Computed values

Formula  Theory  Remark  Adsorption energy of the last O atoms [eV]  Mean O adsorption energy [eV]
O$_{ads}$ on Ti(0001) (O$_{2}$ dose 36.5 L, dosing temperature 300 K)  the mean of r²SCAN and BEEF-vdW  a bulk oxide is more stable  -4.48  -5.54
O/Ru(0001) (ε = +2%, 1000 L O$_{2}$ dosed at 600 K)  r²SCAN (VASP)  -  -1.77  -2.52
O$_{ads}$ on Ni(111) (O$_{2}$ dose 100 L, dosing temperature 250 K)  r²SCAN (VASP)  -  -1.40  -2.20
O$_{ads}$ on Nb(110) (O$_{2}$ dose 3 L, dosing temperature 350 K)  BEEF-vdW (VASP)  -  -4.29  -4.49
oxygen on the Ir(111)-supported Pt monolayer following 3 L O$_{2}$ exposure at 250 K  the mean of r²SCAN and BEEF-vdW  -  -0.64  -0.57
oxygen on the W(110)-supported Mo monolayer following 3 L O$_{2}$ exposure at 350 K  r²SCAN (VASP)  -  -4.48  -4.41
O$_{ads}$ on Pt(111) (O$_{2}$ dose 3 L, dosing temperature 400 K)  the mean of r²SCAN and BEEF-vdW  a saddle wasn't confirmed  -1.08  -1.08
O$_{ads}$ on V(110) (O$_{2}$ dose 3 L, dosing temperature 350 K)  PET-MAD (a learned potential)  -  -5.33  -6.12
O$_{ads}$ on Rh(111) (O$_{2}$ dose 30 L, dosing temperature 200 K)  the mean of r²SCAN and BEEF-vdW  -  -1.39  -1.78
oxygen on a monolayer of Rh on Ir(111), after 255 L of O2 at 200 K  r²SCAN (VASP)  -  -1.69  -1.87
O$_{ads}$ on Ir(111) (O$_{2}$ dose 30 L, dosing temperature 400 K)  BEEF-vdW (VASP)  -  -0.62  -1.27
O$_{ads}$ on Co(0001) (O$_{2}$ dose 50 L, dosing temperature 300 K)  r²SCAN (VASP)  -  -2.35  -2.59
O$_{ads}$ on Mo(110) (O$_{2}$ dose 30 L, dosing temperature 450 K)  the mean of r²SCAN and BEEF-vdW  -  -3.62  -3.93
oxygen on a monolayer of Pt on Ru(0001), after 1 L of O2 at 450 K  the mean of r²SCAN and BEEF-vdW  -  -0.37  -0.31
O$_{ads}$ on Zr(0001) (O$_{2}$ dose 100 L, dosing temperature 300 K)  BEEF-vdW (VASP)  -  -4.60  -5.37